{"compound": "YCoIn4Ga", "space_group": "P4/mmm", "method": "r²SCAN", "states at the Fermi level per eV per atom of its element (Y 4d)": 0.40, "states at the Fermi level per eV per atom of its element (Co 3d)": 0.74, "states at the Fermi level per eV per atom of its element (In 5s)": 0.044, "states at the Fermi level per eV per atom of its element (In 5p)": 0.20, "states at the Fermi level per eV per atom of its element (Ga 4s)": 0.040, "states at the Fermi level per eV per atom of its element (Ga 4p)": 0.22}